Compound; Space group; System; Theory; Orientationally averaged effective hole mass (harmonic average) [mₑ]; Stress along the uniaxial loading direction (positive for tension) [GPa]
Hf₂SnSiO₈; I4̄m2; +2.4% uniaxial strain along [110], other dimensions held; DFT (PBE); 3.867; 5.566